DFT results

Q: What does DFT (r2SCAN) give for hexagonal In2La6Zn in P-62m?
A: The magnetic moment per atom is 0.04 μB per atom.

Task: estimate the DFT (r2SCAN) result for monoclinic CoFeSb4 in P2/m.
Answer: magnetic moment per atom 0.02 μB per atom

Task: estimate the DFT (r2SCAN) result for Ba3MgRh2O9 in P-3m1.
Answer: magnetic moment per atom 0.00 μB per atom

Q: What does r2SCAN+U give for triclinic C2MnNaO6 in P-1?
A: The magnetic moment per atom is 0.00 μB per atom.

Task: estimate the DFT (r2SCAN) result for monoclinic CCl8Sc5 in C2/m.
Answer: magnetic moment per atom 0.00 μB per atom

Q: What does r2SCAN+U give for tetragonal CoCrO6W in P42nm?
A: The magnetic moment per atom is 0.00 μB per atom.

Q: What does DFT (r2SCAN) give for tetragonal GaGe5La8 in I-4?
A: The magnetic moment per atom is 0.04 μB per atom.

Q: What does DFT (r2SCAN) give for monoclinic N4Na2NpTh in P2/m?
A: The magnetic moment per atom is 0.00 μB per atom.